Simulation summary

[DLPNO-CCSD(T)/CBS//B3LYP-D4 plus ωB97M-V/SMD solvation with no outer waters] formation of the neutral aqueous complex [CuI(H2O)3] from [Cu(H2O)4]⁺ and I⁻ with release of H2O (remark: the same calculation in ωB97M-V/SMD missed its lab check; the method's mean absolute error on like measurements is 9.5 log units): log10 of the binding constant at 25 °C = 10.1
[ωB97M-V/C-PCM//B3LYP-D4 with no outer waters] aqueous equilibrium [Hf(H2O)8]⁴⁺ + Cl⁻ ⇌ [HfCl(H2O)7]³⁺ + H2O (remark: the same calculation in ωB97M-V/SMD missed its lab check): log10 of the binding constant at 25 °C = 11.6
[PBE0-D3(BJ)/SMD//B3LYP-D4 with 12 explicit outer waters] the aqueous equilibrium [Mo(H2O)6]³⁺ + NH2OH ⇌ [Mo(NH2OH)(H2O)5]³⁺ + H2O, ligand, in any protonation state: hydroxylamine (remark: the same calculation in ωB97M-V/SMD missed its lab check; the method's mean absolute error on like measurements is 2.2 log units): log10 of the binding constant at 25 °C = 5.2
[ωB97M-V/SMD//B3LYP-D4 with no outer waters] reaction [Fe(H2O)6]³⁺ + C2H2N3⁻ ⇌ [Fe(C2H3N3)(OH)(H2O)4]²⁺ + H2O in aqueous solution, ligand, in any protonation state: 1,2,4-triazole (remark: this method missed its lab check; the method's mean absolute error on like measurements is 8.1 log units): log10 of the binding constant at 25 °C = 23.1, standard Gibbs energy of reaction at 25 °C = -131.8 kJ/mol
[ωB97M-V/C-PCM//B3LYP-D4 with no outer waters] reaction [Co(H2O)6]²⁺ + C6H4N3⁻ ⇌ [Co(C6H4N3)(H2O)5]⁺ + H2O in aqueous solution, ligand, in any protonation state: benzotriazole (remark: the same calculation in ωB97M-V/SMD missed its lab check): log10 of the binding constant at 25 °C = 9.7
[ωB97M-V/SMD//B3LYP-D4 with 12 explicit outer waters plus a DLPNO-CCSD(T) correction found without them] formation of the neutral complex [Ru(C2O4)(H2O)4] from [Ru(H2O)6]²⁺ and C2O4²⁻ with release of 2 H2O in aqueous solution, ligand, in any protonation state: oxalate (remark: the same calculation in ωB97M-V/SMD missed its lab check; the method's mean absolute error on like measurements is 2.3 log units; a structure keeps a stray imaginary mode): log10 of the binding constant at 25 °C = 8.9
[LC-ωPBE-D3(BJ)/SMD//B3LYP-D4 with no outer waters] the aqueous equilibrium [Al(H2O)6]³⁺ + C2H6O7P2²⁻ ⇌ [Al(C2H6O7P2)(H2O)5]⁺ + H2O, ligand, in any protonation state: 1-hydroxyethane-1,1-diphosphonate (remark: the same calculation in ωB97M-V/SMD missed its lab check; the method's mean absolute error on like measurements is 8.8 log units): log10 of the binding constant at 25 °C = 22.3
[PBE0-D3(BJ)/SMD//B3LYP-D4 with 12 explicit outer waters] the aqueous equilibrium [Al(H2O)6]³⁺ + NH2OH ⇌ [Al(NH2OH)(H2O)5]³⁺ + H2O, ligand, in any protonation state: hydroxylamine (remark: the same calculation in ωB97M-V/SMD missed its lab check; the method's mean absolute error on like measurements is 2.2 log units): log10 of the binding constant at 25 °C = 4.9
[r2SCAN-D4/SMD//B3LYP-D4 with no outer waters] reaction [In(H2O)6]³⁺ + CH3S⁻ ⇌ [In(CH3S)(H2O)5]²⁺ + H2O in aqueous solution, ligand, in any protonation state: methanethiolate (remark: the same calculation in ωB97M-V/SMD missed its lab check; the method's mean absolute error on like measurements is 8.8 log units): log10 of the binding constant at 25 °C = 26.3
[ωB97M-V/SMD//B3LYP-D4 with 12 explicit outer waters] reaction [Cu(C2H3N3)(OH)] + C2H2N3⁻ ⇌ [Cu(C2H2N3)2]⁻ + H2O in aqueous solution, ligand, in any protonation state: 1,2,4-triazole (remark: this method missed its lab check; the method's mean absolute error on like measurements is 1.8 log units): log10 of the binding constant at 25 °C = 9.7, standard Gibbs energy of reaction at 25 °C = -55.3 kJ/mol
[PBE0-D3(BJ)/SMD//B3LYP-D4 with no outer waters] displacement of 2 H2O from aqueous [Al(H2O)6]³⁺ by one C3H2O4²⁻ ion to form [Al(C3H2O4)(H2O)4]⁺, ligand, in any protonation state: malonate (remark: the same calculation in ωB97M-V/SMD missed its lab check; the method's mean absolute error on like measurements is 8.8 log units): log10 of the binding constant at 25 °C = 25.8
[PBE0-D3(BJ)/SMD//B3LYP-D4 with 12 explicit outer waters] the aqueous equilibrium [Zn(NO3)(H2O)5]⁺ + NO3⁻ ⇌ [Zn(NO3)2(H2O)4] + H2O, ligand, in any protonation state: nitrate (remark: the same calculation in ωB97M-V/SMD missed its lab check; the method's mean absolute error on like measurements is 2.2 log units): log10 of the binding constant at 25 °C = 2.0
[r2SCAN-D4/SMD//B3LYP-D4 with 12 explicit outer waters] aqueous Cl⁻ association ([MnCl2(H2O)4] + Cl⁻ = [MnCl3(H2O)2]⁻ + 2 H2O) (remark: the same calculation in ωB97M-V/SMD missed its lab check; the method's mean absolute error on like measurements is 1.9 log units): log10 of the binding constant at 25 °C = -3.3
[r2SCAN-D4/SMD//B3LYP-D4 with no outer waters] ligand substitution in aqueous medium according to [Cu(H2O)4]⁺ + CHN4⁻ → [Cu(CHN4)(H2O)2] + 2 H2O, ligand, in any protonation state: tetrazolate (remark: the same calculation in ωB97M-V/SMD missed its lab check; the method's mean absolute error on like measurements is 8.8 log units; a structure keeps a stray imaginary mode): log10 of the binding constant at 25 °C = 11.0
[ωB97M-V/C-PCM//B3LYP-D4 with no outer waters] the aqueous equilibrium [PbCl3]⁻ + Cl⁻ + H2O ⇌ [PbCl4(H2O)]²⁻ (remark: the same calculation in ωB97M-V/SMD missed its lab check): log10 of the binding constant at 25 °C = -2.6
[r2SCAN-D4/SMD//B3LYP-D4 with no outer waters] [Fe(H2O)6]3+ + C5H7O2- = [Fe(C5H7O2)(H2O)4]2+ + 2 H2O (aqueous), ligand, in any protonation state: acetylacetonate (remark: the same calculation in ωB97M-V/SMD missed its lab check; the method's mean absolute error on like measurements is 8.8 log units): log10 of the binding constant at 25 °C = 28.8
[LC-ωPBE-D3(BJ)/SMD//B3LYP-D4 with no outer waters] formation of the neutral aqueous complex [MoF3(H2O)3] from [MoF2(H2O)4]⁺ and F⁻ with release of H2O (remark: the same calculation in ωB97M-V/SMD missed its lab check; the method's mean absolute error on like measurements is 8.8 log units): log10 of the binding constant at 25 °C = 14.7
[ωB97M-V/SMD//B3LYP-D4 with 12 explicit outer waters] the aqueous equilibrium [Fe(H2O)6]³⁺ + C2H4O7P2⁴⁻ ⇌ [Fe(C2H5O7P2)(OH)(H2O)3]⁻ + 2 H2O, ligand, in any protonation state: 1-hydroxyethane-1,1-diphosphonate (remark: this method missed its lab check; the method's mean absolute error on like measurements is 1.8 log units): log10 of the binding constant at 25 °C = 21.7, standard Gibbs energy of reaction at 25 °C = -123.7 kJ/mol
[PBE0-D3(BJ)/SMD//B3LYP-D4 with 12 explicit outer waters] the aqueous equilibrium [Al(H2O)6]³⁺ + CH4N2O ⇌ [Al(CH4N2O)(H2O)5]³⁺ + H2O, ligand, in any protonation state: urea (remark: the same calculation in ωB97M-V/SMD missed its lab check; the method's mean absolute error on like measurements is 2.2 log units): log10 of the binding constant at 25 °C = 0.8
[PBE0-D3(BJ)/SMD//B3LYP-D4 with no outer waters] aqueous equilibrium [Ru(H2O)6]³⁺ + C2H4O7P2⁴⁻ ⇌ [Ru(C2H5O7P2)(OH)(H2O)3]⁻ + 2 H2O, ligand, in any protonation state: 1-hydroxyethane-1,1-diphosphonate (remark: the same calculation in ωB97M-V/SMD missed its lab check; the method's mean absolute error on like measurements is 8.8 log units): log10 of the binding constant at 25 °C = 56.0
[ωB97M-V/SMD//B3LYP-D4 with no outer waters] reaction of [Ga(NH3)(H2O)5]³⁺ with NH3 in water to yield [Ga(NH3)2(H2O)4]³⁺ and H2O (remark: this method missed its lab check; the method's mean absolute error on like measurements is 8.1 log units): log10 of the binding constant at 25 °C = 7.5, standard Gibbs energy of reaction at 25 °C = -42.8 kJ/mol
[r2SCAN-D4/SMD//B3LYP-D4 with 12 explicit outer waters] reaction [Ru(H2O)6]²⁺ + C3H4N2 ⇌ [Ru(C3H4N2)(H2O)5]²⁺ + H2O in aqueous solution, ligand, in any protonation state: pyrazole (remark: the same calculation in ωB97M-V/SMD missed its lab check; the method's mean absolute error on like measurements is 1.9 log units; a structure keeps a stray imaginary mode): log10 of the binding constant at 25 °C = 11.5
[PBE0-D3(BJ)/SMD//B3LYP-D4 with 12 explicit outer waters] the aqueous equilibrium [Ga(H2O)6]³⁺ + H2NSO3⁻ ⇌ [Ga(H2NSO3)(H2O)5]²⁺ + H2O, ligand, in any protonation state: sulfamate (remark: the same calculation in ωB97M-V/SMD missed its lab check; the method's mean absolute error on like measurements is 2.2 log units): log10 of the binding constant at 25 °C = -0.1
[ωB97M-V/SMD//B3LYP-D4 with no outer waters] reaction [Fe(CN)2(H2O)4] + CN⁻ ⇌ [Fe(CN)3(H2O)3]⁻ + H2O in aqueous solution, ligand, in any protonation state: cyanide (remark: this method missed its lab check; the method's mean absolute error on like measurements is 8.1 log units; a species may have a lower form): log10 of the binding constant at 25 °C = 5.7, standard Gibbs energy of reaction at 25 °C = -32.3 kJ/mol
[r2SCAN-D4/SMD//B3LYP-D4 with 12 explicit outer waters] the aqueous equilibrium [In(H2O)6]³⁺ + C2H7NO ⇌ [In(C2H7NO)(H2O)4]³⁺ + 2 H2O, ligand, in any protonation state: ethanolamine (remark: the same calculation in ωB97M-V/SMD missed its lab check; the method's mean absolute error on like measurements is 1.9 log units; a structure keeps a stray imaginary mode): log10 of the binding constant at 25 °C = 4.8
[ωB97M-V/SMD//B3LYP-D4 with 12 explicit outer waters] reaction of [Au(H2O)4]³⁺ with C3H4N2 in water to yield [Au(C3H4N2)(H2O)3]³⁺ and H2O, ligand, in any protonation state: imidazole (remark: this method missed its lab check; the method's mean absolute error on like measurements is 1.8 log units): log10 of the binding constant at 25 °C = 13.2, standard Gibbs energy of reaction at 25 °C = -75.6 kJ/mol
[r2SCAN-D4/SMD//B3LYP-D4 with 12 explicit outer waters] ligand substitution in aqueous medium according to [Ce(HO2)2(H2O)5]⁺ + HO2⁻ → [Ce(HO2)3(H2O)3] + 2 H2O, ligand, in any protonation state: peroxide (remark: the same calculation in ωB97M-V/SMD missed its lab check; the method's mean absolute error on like measurements is 1.9 log units; Ce's f orbital was held fixed, which can move it by several kJ/mol): log10 of the binding constant at 25 °C = 5.0
[PBE0-D3(BJ)/SMD//B3LYP-D4 with no outer waters] the aqueous equilibrium [Fe(H2O)6]³⁺ + C2H2O2S²⁻ ⇌ [Fe(C2H2O2S)(H2O)4]⁺ + 2 H2O, ligand, in any protonation state: thioglycolate (remark: the same calculation in ωB97M-V/SMD missed its lab check; the method's mean absolute error on like measurements is 8.8 log units; a ligand is largely a radical, so the oxidation state is only formal): log10 of the binding constant at 25 °C = 44.1
[ωB97M-V/C-PCM//B3LYP-D4 with no outer waters] the aqueous equilibrium [AuI(H2O)] + I⁻ ⇌ [AuI2]⁻ + H2O (remark: the same calculation in ωB97M-V/SMD missed its lab check): log10 of the binding constant at 25 °C = 13.0
[ωB97M-V/SMD//B3LYP-D4 with 12 explicit outer waters] aqueous 1:1 reaction of [Fe(H2O)6]³⁺ with the S2O3²⁻ anion yielding [Fe(S2O3)(H2O)5]⁺ plus H2O, ligand, in any protonation state: thiosulfate (remark: this method missed its lab check; the method's mean absolute error on like measurements is 1.8 log units): log10 of the binding constant at 25 °C = 2.1, standard Gibbs energy of reaction at 25 °C = -12.0 kJ/mol
[LC-ωPBE-D3(BJ)/SMD//B3LYP-D4 with no outer waters] the aqueous equilibrium [Zn(H2O)6]²⁺ + C2H4O7P2⁴⁻ ⇌ [Zn(C2H4O7P2)(H2O)3]²⁻ + 3 H2O, ligand, in any protonation state: 1-hydroxyethane-1,1-diphosphonate (remark: the same calculation in ωB97M-V/SMD missed its lab check; the method's mean absolute error on like measurements is 8.8 log units): log10 of the binding constant at 25 °C = 30.2
[ωB97M-V/SMD//B3LYP-D4 with 12 explicit outer waters] reaction [CrCl4(H2O)2]⁻ + Cl⁻ ⇌ [CrCl5(H2O)]²⁻ + H2O in aqueous solution (remark: this method missed its lab check; the method's mean absolute error on like measurements is 1.8 log units): log10 of the binding constant at 25 °C = -7.9, standard Gibbs energy of reaction at 25 °C = 45.0 kJ/mol